Simulation summary

GGA-PBEsol run on cubic CuPdLi2H6 in Fm-3m, no. 225 finished: ρ = 4.00 g/cm^3, signed distance to the hull of all other phases (positive above) = 29 meV atom⁻¹, total DOS at the Fermi energy = 0.13 per eV per atom
r2SCAN+rVV10 run on trigonal In7YN8 in P3m1, no. 156 finished: ρ = 6.61 g/cm^3, signed distance to the hull of all other phases (positive above) = 43 meV atom⁻¹, cohesive energy per atom = 4.17 eV/atom